| Formula | Symmetry | Theory | Result |
|---|---|---|---|
| PbNiY | #62 | r²SCAN | resistivity–mean free path product along the worst axis 27.0 ×10⁻¹⁶ Ω m² |
| CoNi14Pt | Amm2 | r²SCAN | resistivity–mean free path product along the worst axis 9.59 ×10⁻¹⁶ Ω m²; spin polarization of the current 57 % |
| MnWB | #51 | r²SCAN | resistivity–mean free path product along the worst axis 27.5 ×10⁻¹⁶ Ω m² |
| Mg3Pd3Au2 | Pmmm | r²SCAN | resistivity–mean free path product along the worst axis 19.0 ×10⁻¹⁶ Ω m² |
| La3Cu9In2 | Immm | r²SCAN | resistivity–mean free path product along the worst axis 20.9 ×10⁻¹⁶ Ω m² |
| FeZrP | #129 | r²SCAN | resistivity–mean free path product along the worst axis 43.3 ×10⁻¹⁶ Ω m² |
| Ru₅TaZr₂Si₂ | #127 | r²SCAN | resistivity–mean free path product along the worst axis 265 ×10⁻¹⁶ Ω m² |
| Y₃GeTe₂ | #12 | r²SCAN+rVV10 | resistivity–mean free path product along the worst axis 30.9 ×10⁻¹⁶ Ω m² |
| Zn₇Au₃Rh | #63 | r²SCAN | resistivity–mean free path product along the worst axis 15.3 ×10⁻¹⁶ Ω m² |
| PtSr₂ | #189 | r²SCAN | resistivity–mean free path product along the worst axis 84.9 ×10⁻¹⁶ Ω m² |
| Pt₂MgBa₃O₉ | #194 | r²SCAN | resistivity–mean free path product along the worst axis 92.4 ×10⁻¹⁶ Ω m²; spin polarization of the current -99 % |
| Pt₂MoV | #123 | r²SCAN | resistivity–mean free path product along the worst axis 11.1 ×10⁻¹⁶ Ω m²; spin polarization of the current -10 % |
| FeMnV₆ | #139 | r²SCAN | resistivity–mean free path product along the worst axis 24.3 ×10⁻¹⁶ Ω m² |
| In₅Pd₃La₂ | #36 | r²SCAN | resistivity–mean free path product along the worst axis 44.4 ×10⁻¹⁶ Ω m² |
| Cu₄Pd₈Y | #139 | r²SCAN | resistivity–mean free path product along the worst axis 18.3 ×10⁻¹⁶ Ω m² |
| Al₄Zn₃AuBa₂ | #115 | r²SCAN | resistivity–mean free path product along the worst axis 24.5 ×10⁻¹⁶ Ω m² |